DFT results

compound; system; method; remark; density of states N(E) averaged over approximately EF ± 0.2 eV [states/eV per atom]
Mg5Cu; slab cut parallel to the (10-10) plane, ~9 Å thick ({11-20} of the parent hexagonal lattice), outermost Mg replaced by Zn; r2SCAN; doubtful; 0.389